Simulation summary

Na2H2Te (C2/c)
functional: HSE06
mean distance from the Na site to its 18 nearest neighbours: 3.370 Å